First-principles data

formula, symmetry, functional, bulk modulus [GPa]
Al3 Au2 Zn1, Pn-3m, HSE12s, 105
C6H8FNS2, P41, SevenNet-0+D3(BJ) (machine-learned potential), 11